Calculated properties

Q: What does r²SCAN with spin–orbit coupling give for n-type carriers in MgB2C2 (Cmce) (remark: The undoped crystal's own electrons and holes change the coefficient by 10 μV/K or more up to 10¹⁸ per cm³ at 900 K, and the second set's often at heavier doping and lower temperature too. Those values hang on the gap, and on giving electrons and holes the same relaxation time. r2SCAN usually makes a gap too narrow. HSE06 gives these bands a gap of 1.85 eV)?
A: The thermoelectric power at 900 K and a carrier density of 1e+18 cm⁻³ is -719 uV/K, the thermoelectric power at 900 K and a carrier density of 1e+19 cm⁻³ is -535 uV/K, the thermoelectric power at 900 K and a carrier density of 1e+20 cm⁻³ is -341 uV/K and the thermoelectric power at 900 K and a carrier density of 1e+21 cm⁻³ is -165 uV/K.

Task: estimate the HSE06 with spin–orbit coupling result for valence-band holes in LiNbWO6 (P-42_1m).
Answer: thermoelectric power at 900 K and a carrier density of 1e+18 cm⁻³ 732 uV/K, thermoelectric power at 900 K and a carrier density of 1e+19 cm⁻³ 533 uV/K, thermoelectric power at 900 K and a carrier density of 1e+20 cm⁻³ 336 uV/K and thermoelectric power at 900 K and a carrier density of 1e+21 cm⁻³ 143 uV/K